First-principles data

With LAK on r2SCAN geometries, we obtain for a Ga atom (bonded to 4 O; 3.86 Å from the defect) at interstitial H (charge -1; as H on metal; nearest metals In at 1.8 Å, In at 1.9 Å, In at 2.6 Å, Zn at 3.2 Å and In at 3.6 Å) in a-InGaZnO$_4$ model prepared by cooling at 270 K/ps (remark: such values missed their lab check; a learned potential made the glass; usually not the lowest form at this charge; the sign means little, as η is near 1) a quadrupole coupling C_Q of ⁷¹Ga of -14.4 MHz.